GeSe2 (amorphous), reaction Ge-Se + H2S → Ge-SH + H-Se of one molecule with one Ge-Se bond, at a representative 2.39 Å Ge–Se bond, attacked Ge coordinated by 4 Se, leaving Se by 2 Ge, Ge–Se–Ge angle 80°, before adsorption of the molecule; r2SCAN+rVV10 (remark: a learned potential made the glass); atoms-in-molecules (AIM) charge on the Ge undergoing attack 1.00 e; Bader charge on the leaving Se atom -0.51 e
GeSe (amorphous), reaction Ge-Ge + HCl → Ge-Cl + H-Ge of one molecule with one Ge-Ge bond, at one 2.52 Å bond picked as typical, with the attacked Ge bonded to 4 Ge, and the leaving Ge to 2 Se and 2 Ge at angles of 85°, 114° and 120° to the bond, in the product; r2SCAN+rVV10 (remark: a learned potential made the glass; other bonds change too); atoms-in-molecules (AIM) charge on the Ge undergoing attack 0.45 e; Bader charge on the leaving Ge atom 0.81 e; Bader charge q of the Cl from the incoming molecule -0.57 e; q_Bader(transferred H) -0.30 e